Computed values

| Formula | Space group | Case | Functional | Remark | γ<sub>surf</sub> [J/m2] | experiment |
|---|---|---|---|---|---|---|
| Zn<sub>5</sub>SeTe<sub>4</sub>(100) slab | Imm2 | 8.5 Å film | Stillinger-Weber (force field) | - | 0.7 | - |
| cubic Na<sub>3</sub>PS<sub>4</sub>(001) slab | - | 17.3 Å film | DFT (LDA) | doubtful: it includes the strain energy of another functional's geometry | 0.5 | - |
| L12 CuNi<sub>3</sub>(111) slab | - | 6.0 Å film | DFT-PBE | doubtful: it includes the strain energy of another functional's geometry | 1.7 | - |
| CoNiGeSi(110) slab | Pmm2 | 8.9 Å film | DFT-r2SCAN | - | 1.1 | - |
| Pd<sub>2</sub>GeSi(100) slab | Pmn2<sub>1</sub> | 3.4 Å film | DFT-PBEsol | - | 1.3 | - |
| orthorhombic LiGaS<sub>2</sub>(010) slab | - | 3.9 Å film | DFT (LDA) | doubtful: it includes the strain energy of another functional's geometry | 0.6 | - |
| ZrTi<sub>2</sub>(10-10) slab | P6/mmm | 12.1 Å film | DFT-PBEsol | - | 2.2 | - |
| AuSn<sub>2</sub>(111) slab | Fm-3m | 15.4 Å film | SevenNet-0 (machine-learned potential) | - | 0.3 | - |
| HfZr<sub>2</sub>CN<sub>2</sub>(110) slab | I4mm | 9.2 Å film | DFT-PBE | - | 1.4 | - |
| AuCu2 | P-3m1 | (11-20) surface, 5.4 Å film | PBE+D3(BJ) | doubtful: it includes the strain energy of another functional's geometry | 1.9 | - |
| BeO(001) slab | P4<sub>2</sub>/mnm | 12.1 Å film | Tersoff (force field) | - | 1.6 | - |
| PdSn<sub>4</sub>(110) slab | Ccce | 8.4 Å film | WC | doubtful: it includes the strain energy of another functional's geometry | 0.7 | - |
| WC-type NbN(11-20) slab | - | 8.9 Å film | PW91 | doubtful: it includes the strain energy of another functional's geometry | 2.9 | - |
| Nb2GeS | Imm2 | (010) surface, 5.2 Å film | PET-OMat-S (machine-learned potential) | - | 1.8 | - |
| Fe<sub>2</sub>Ni(0001) slab | P-3m1 | 12.1 Å film | DFT-PBEsol | - | 2.6 | - |
| AlInN<sub>2</sub>(11-20) slab | R-3m | 4.6 Å film | rVV10 | doubtful: it includes the strain energy of another functional's geometry | 2.0 | - |
| Ca<sub>2</sub>N(11-20) slab | R-3m | 8.9 Å film | PET-OMAD-S (machine-learned potential) | - | 0.7 | - |
| PdNiSi<sub>2</sub>(110) slab | Pmm2 | 11.4 Å film | DFT-PBEsol | - | 1.0 | - |
| ZrTi<sub>3</sub>N<sub>4</sub>(010) slab | C2/m | 4.6 Å film | DFT-PBE | doubtful: it includes the strain energy of another functional's geometry | 2.8 | - |
| HfO2 | P42/nmc | (100) surface, 8.8 Å film | DFT-PBE | doubtful: it includes the strain energy of another functional's geometry | 1.4 | - |
| Pt(110) slab | Fm-3m | 9.8 Å film | DFT-PBE | - | 1.8 | Pt (Fm-3m): mean surface energy = 2.28 J/m² (polycrystal) |
| fcc Pd(111) slab | - | 9.0 Å film | DFT-PBEsol | - | 1.7 | Pd (fcc, Fm-3m): mean surface energy = 2.1 J/m² |
| CoNiAl<sub>2</sub>(100) slab | Pmma | 8.1 Å film | DFT-PBE | doubtful: it includes the strain energy of another functional's geometry | 1.7 | - |
| KAlF4 | I-4m2 | (100) surface, 7.3 Å film | PW91 | doubtful: it includes the strain energy of another functional's geometry | 0.2 | - |